* HfS2 (P-3m1) with 5.56% Cl substitution for S (1.7×10²¹ cm⁻³), bulk layered crystal, periodic array of neutral dopants, at the undoped r2SCAN+rVV10 lattice, site symmetry 3m: r2SCAN+rVV10 (remark: not checked against measurements) mean radius R1 of the first coordination shell of Cl 2.681 Å, displacement of the Cl atom from its ideal lattice site 0.01 Å, average first-nearest-neighbor (1NN) distance at the host site prior to substitution 2.539 Å